DFT results

Crystal; System; Functional; Remark; Xe Bader charge [e]; Largest single-atom displacement of the glass network [Å]; Deformation energy of the glass [eV]
a-TiSi2O6; one Xe atom, at one cell's bottleneck, in a ring of 4 Ti, 4 Si and 8 O atoms, centred 1.75 Å from the nearest atom of the undisturbed glass, closest contact Xe to O 2.91 Å, at the transition state; r2SCAN+rVV10; "a learned potential made the glass; bonds of the glass change"; 0.07; 1.31; 1.89